With PET-OMat-S (machine-learned potential), we obtain for ScZnAlO₄ [R3m, rhombohedral] (under biaxial strain of -1.5% in the (0001) plane) an energy relative to the unstrained cell of 4.716 meV/atom and a mean in-plane stress, positive in tension of -4.636 GPa.

Calculations on rutile-type ZrO₂ [P4₂/mnm, tetragonal] (under biaxial strain of -1.5% in the (001) plane) with PBE yield an energy relative to the unstrained cell of 6.113 meV/atom and a mean in-plane stress, positive in tension of -5.068 GPa.

Calculations on HgPbO₃ [R32, rhombohedral] (under biaxial strain of -2% in the (0001) plane) with PBEsol yield an energy relative to the unstrained cell of 7.920 meV/atom and a mean in-plane stress, positive in tension of -4.209 GPa.

With PBEsol, we obtain for Cu3TaTe3Se [R3m] (-2.4% biaxial strain in the (10-10) plane) an energy relative to the unstrained cell of 8.058 meV/atom.